Simulation summary

With r2SCAN+rVV10, we obtain for Si(OEt)4 adsorbed on α-cristobalite SiO2(101) with 4.9 F per nm² (non-dissociative adsorption, θ = 0.61 nm⁻²) a shortest adsorbate-surface O(ads)···Si(surf) contact (non-bonded) of 3.24 Å.